Simulation summary

1. AsS (space group C2/m), neutral S vacancy (VS), As-rich limit, 36-atom supercell: rVV10 E<sub>f</sub> 1.1 eV
2. KMgH<sub>9</sub>C<sub>2</sub>O<sub>10</sub> (space group P-1), neutral O vacancy (VO) (site 4 of 5), supercell size: 46 atoms, reference: pure elements: HSE06 (remark: doubtful: it includes the strain energy of another functional's geometry) E<sub>f</sub> 4.6 eV
3. Ge<sub>3</sub>STe<sub>2</sub> (space group P1), neutral Te vacancy (VTe) (site 2 of 4), supercell size: 48 atoms, reference: pure elements: PBEsol E<sub>f</sub> 1.3 eV
4. Pb<sub>8</sub>S<sub>3</sub>SeTe<sub>4</sub> (space group R-3m), neutral Pb vacancy (VPb) (next to 3 S and 3 Te), supercell size: 32 atoms, reference: pure elements: HSE06 (remark: doubtful: it includes the strain energy of another functional's geometry) E<sub>f</sub> 2.5 eV
5. ScHf<sub>3</sub>Al<sub>8</sub> (space group P3m1), neutral Hf vacancy (VHf) (next to 12 Al, 1 Hf and 3 Sc), supercell size: 36 atoms, reference: pure elements: r2SCAN E<sub>f</sub> 2.4 eV
6. Al<sub>7</sub>P<sub>4</sub>As<sub>3</sub> (space group Cm), neutral As-on-Al antisite (AsAl) (site 2 of 7), supercell size: 42 atoms, reference: pure elements: PET-OMat-S (machine-learned potential) E<sub>f</sub> 2.3 eV
7. Ag<sub>3</sub>SnSe<sub>3</sub> (space group R-3), neutral Se-on-Sn antisite (SeSn), supercell size: 28 atoms, reference: pure elements: PBEsol E<sub>f</sub> 1.7 eV
8. Cs<sub>3</sub>YF<sub>6</sub> (space group P-1), neutral Kr interstitial defect (Kr<sub>i</sub>), supercell size: 30 atoms, reference: pure elements: r²SCAN+rVV10 E<sub>f</sub> 1.2 eV
9. Ge<sub>4</sub>Si (space group Cm), neutral Si vacancy (VSi) (site 2 of 2), Ge-rich limit, 50-atom supercell: MACE-MPA-0 (machine-learned potential) E<sub>f</sub> 1.8 eV
10. Na<sub>3</sub>Ca<sub>3</sub>InP<sub>4</sub> (space group P6<sub>3</sub>mc), neutral P vacancy (VP) (4-fold site), supercell size: 44 atoms, reference: pure elements: optB88-vdW (remark: doubtful: it includes the strain energy of another functional's geometry) E<sub>f</sub> 3.1 eV
11. Nb<sub>6</sub>C<sub>3</sub>N (space group R3), neutral Nb vacancy (VNb) (site 1 of 2), supercell size: 40 atoms, reference: pure elements: PBEsol E<sub>f</sub> 4.6 eV
12. InAl<sub>4</sub>P<sub>4</sub>Sb (space group R3m), neutral P vacancy (VP) (site 4 of 4), supercell size: 40 atoms, reference: pure elements: HSE06 (remark: doubtful: it includes the strain energy of another functional's geometry) E<sub>f</sub> 4.3 eV
13. Nb<sub>3</sub>Mo<sub>13</sub> (space group Pm-3m), neutral Mo vacancy (VMo) (site 4 of 4), Mo-rich limit, 32-atom supercell: PET-OMAD-S (machine-learned potential) E<sub>f</sub> 3.0 eV
14. Pb<sub>4</sub>Sn<sub>4</sub>Se<sub>3</sub>Te<sub>5</sub> (space group Cm), neutral Se-on-Te antisite (SeTe) (site 1 of 4), supercell size: 32 atoms, reference: pure elements: HSE06 E<sub>f</sub> -0.2 eV
15. Ta<sub>3</sub>Nb<sub>5</sub>As<sub>3</sub>P<sub>5</sub> (space group Cm), neutral H interstitial defect (H<sub>i</sub>), supercell size: 32 atoms, reference: pure elements: r²SCAN+SOC (remark: doubtful: it includes the strain energy of another functional's geometry) E<sub>f</sub> -0.1 eV
16. LaBiRu2O6 (space group Imm2), neutral O vacancy (site 3 of 3), 30-atom cell, from the pure elements: PBEsol (remark: doubtful) E<sub>f</sub> 3.1 eV
17. Ag<sub>2</sub>CuAl (space group P2/m), neutral Cu vacancy (VCu), supercell size: 32 atoms, reference: pure elements: r²SCAN+SOC (remark: doubtful: it includes the strain energy of another functional's geometry) E<sub>f</sub> 0.6 eV
18. La<sub>4</sub>Ge<sub>3</sub> (space group I-43d), neutral native Ge interstitial (Ge<sub>i</sub>), La-rich limit, 28-atom supercell: LDA (remark: doubtful: it includes the strain energy of another functional's geometry) E<sub>f</sub> 2.1 eV
19. CaCu5-type SrPt<sub>5</sub>, neutral Ar interstitial defect (Ar<sub>i</sub>), Sr-rich limit, 36-atom supercell: PBEsol E<sub>f</sub> 3.9 eV
20. RuRhAlSi (space group F-43m), neutral Ru-on-Al antisite (RuAl), supercell size: 32 atoms, reference: pure elements: mBEEF (remark: doubtful: it includes the strain energy of another functional's geometry) E<sub>f</sub> 3.7 eV
21. MgCd<sub>4</sub>Hg<sub>3</sub>S<sub>8</sub> (space group P3m1), neutral Hg-on-Cd antisite (HgCd) (site 4 of 4), supercell size: 48 atoms, reference: pure elements: r2SCAN E<sub>f</sub> 1.2 eV
22. E-phase TiNiSi, neutral Ni-on-Ti antisite (NiTi), supercell size: 24 atoms, reference: pure elements: r²SCAN+rVV10 E<sub>f</sub> 2.2 eV
23. SnGe<sub>13</sub> (space group Imm2), neutral native Ge interstitial (Ge<sub>i</sub>), Sn-rich limit, 28-atom supercell: LDA (remark: doubtful: it includes the strain energy of another functional's geometry) E<sub>f</sub> 2.9 eV
24. SrPd2Al (space group P63/mmc), neutral Al vacancy, 32-atom cell, from the pure elements: OFR2 (remark: doubtful: it includes the strain energy of another functional's geometry) E<sub>f</sub> 2.6 eV
25. BaPtZn (space group P6<sub>3</sub>/mmc), neutral Zn vacancy (VZn), supercell size: 24 atoms, reference: pure elements: PBEsol E<sub>f</sub> 1.1 eV
26. BaCuZnAl (space group R3m), neutral Cu vacancy (VCu), supercell size: 32 atoms, reference: pure elements: r2SCAN E<sub>f</sub> 0.8 eV
27. WTiC<sub>2</sub> (space group Pmm2), neutral W vacancy (VW), supercell size: 32 atoms, reference: pure elements: HSE06 (remark: doubtful: it includes the strain energy of another functional's geometry) E<sub>f</sub> 4.6 eV
28. ordered In<sub>0.2</sub>Ga<sub>0.2</sub>Al<sub>0.6</sub>P (space group Cm), neutral P vacancy defect (site 4 of 5), 30-atom supercell, referenced to the pure elements: mBEEF (remark: doubtful: it includes the strain energy of another functional's geometry) E<sub>f</sub> 4.9 eV
29. Y8Si3Te3Se (space group R-3m), neutral Y vacancy (6-fold site), 30-atom cell, from the pure elements: r²SCAN+D3(BJ)-ATM E<sub>f</sub> 4.6 eV
30. Heusler NbCo2Al (space group Fm-3m), neutral Nb vacancy, 32-atom cell, from the pure elements: PBEsol E<sub>f</sub> 2.8 eV
31. Ca<sub>2</sub>MgAu<sub>3</sub>Al<sub>4</sub> (space group P-4m2), neutral H interstitial defect (H<sub>i</sub>), supercell size: 30 atoms, reference: pure elements: PBEsol E<sub>f</sub> -0.3 eV
32. β-TeI (space group C2/m), neutral Te vacancy (5-fold site), 24-atom cell, I-rich: r²SCAN+D3(BJ) E<sub>f</sub> 0.8 eV